Computed values

formula; space group; theory; result
CeFe4Al8; I4/mmm; r2SCAN; site-projected magnetic moment of Ce 0.29 μ_B
CoPuF₆; R-3; r²SCAN+U; "site-projected magnetic moment of Co -2.66 μ_B; site-projected magnetic moment of Pu 3.51 μ_B"